Compound; Space group; Method; Magnetic moment [μB/atom]
MgSiO₃; #2; DFT (r2SCAN); 0.00